| formula | space group | system | method | remark | maximum zone-center phonon frequency (no LO-TO splitting) [cm^-1] |
|---|---|---|---|---|---|
| InN$_4$Sc$_2$Y | P4/mmm | - | PBEsol | without LO-TO splitting | 522 |
| ordered Sr$_{0.5}$Ca$_{0.5}$I$_2$ | Cmmm | - | r²SCAN | without LO-TO splitting | 172 |
| Ru$_3$Si | Fm-3m | - | AM05 | without LO-TO splitting | 253 |
| Al$_4$ScTi | F-43m | constrained to the ScHfAl$_4$ lattice | r²SCAN | without LO-TO splitting | 496 |